{"compound": "α-cristobalite SiO2(101) with 4.9 single silanols per nm²", "system": "band of the antisymmetric O-C stretch of CH bonded to two O (one mode per cell) at the reacting site after the step O-HfCl3* + HCOOH → O-HfCl2(O2CH)* + HCl (earlier: HfCl4 binds at O-H and loses Cl as HCl), 1.6 nm² cell", "method": "r2SCAN+rVV10", "remark": "not checked against measurements; the product may have lower forms", "infrared band strength per cell for out-of-plane polarisation [km/mol]": 77}